Q: What does Boltzmann equation in r²SCAN give for Sr2Bi2O2S3 in C2/m?
A: The fraction of the phonon thermal conductivity carried by interband tunneling at room temperature (r2SCAN BTE) is 15.15 %, the r2SCAN Boltzmann-transport lattice thermal conductivity anisotropy (highest/lowest direction) at room temperature is 2.86, the smallest principal value of the lattice thermal conductivity tensor at room temperature calculated with the r²SCAN functional is 0.99 W/(m K), the mean fractional phonon linewidth at room temperature from r²SCAN Boltzmann transport calculations is 3.89 % and the average lattice thermal conductivity at room temperature from the Boltzmann transport equation with r2SCAN is 1.75 W/(m K).